First-principles data

## amorphous InGaZnO_x (In/Ga/Zn molar ratio 3/1/2), O atom (of those within 4 Å) whose 1s level changes most at an O vacancy (charge 0)
r2SCAN with a full core hole results
remark: such values missed their lab check; a learned potential made the glass; some sites may ionize in a larger cell; some sites include a lasting rearrangement of the glass
mean O K-edge absorption onset over 14 sites (cross-section threshold 0.25 Mb, 1 eV broadening, calibrated to the measured ZnO peak): 531.70 eV
14-site minimum of the O K-shell photoabsorption threshold Eth (0.25 Mb crossing, 1 eV smearing, calibrated to the experimental ZnO peak position): 530.95 eV
maximum O K-edge absorption onset over 14 sites (cross-section threshold 0.25 Mb, 1 eV broadening, calibrated to the measured ZnO peak): 532.60 eV
variability (1 SD) of the O K-edge absorption threshold across 14 sites: 0.42 eV
center of gravity of the O K-edge absorption from 528 to 548 eV (mean of 14 sites, 1 eV broadening, energy scale calibrated to the measured ZnO peak): 538.50 eV
center of gravity of the O K-edge absorption spectrum between 528 and 548 eV (broadened by 1 eV, calibrated against the measured peak of ZnO, lowest of 14 sites): 538.12 eV

## a-Al2O3 with an OH site density of 7.2 sites/nm², MoCl5 adsorbed on a full inhibitor layer of dichlorodimethylsilane (bound by SiMe2Cl2 + H* → SiC2H6Cl* + HCl; 3.6 per nm²), less one molecule per cell,, 1.11 nm² slab cell, gas phase at 10 Pa
transition-state theory on optB88-vdW//r2SCAN+rVV10 results
remark: not checked against measurements; one patch of a glass that a learned potential made; the slab has a lower form; with estimated vibrations
base-10 logarithm of the equilibrium fractional coverage of the intact adsorbate at 400 °C, without reactions: -7.0

## amorphous indium gallium oxide with an atomic In:Ga ratio of 1:1, O atom (bonded to 1 In and 2 Ga; 3.76 Å from the defect) at interstitial H (charge -1; as a hydroxyl; nearest metals Ga at 2.4 Å, Ga at 2.5 Å, In at 2.7 Å, In at 2.7 Å and Ga at 2.7 Å)
LAK on r2SCAN geometries results
remark: such values missed their lab check; a learned potential made the glass; metals trap two of the electrons, and in HSE06 such forms are almost never as stable as charge +1; includes a lasting rearrangement of the glass
¹⁷O QCC (C_Q): 6.00 MHz

## hexagonal wurtzite Al0.67Sc0.33N with a cation-site Si fraction of 2.08% and an anion-site C fraction of 2.08%, zero pressure, one Al31Sc16SiCN47 SQS, single-domain state
r2SCAN results
remark: not checked against measurements
piezoelectric coefficient e33: 2.45 C/m²
piezoelectric coefficient e31: -0.74 C/m²
piezoelectric coefficient e15: -0.23 C/m²
clamped-film piezoelectric coefficient e31,f: -2.23 C/m²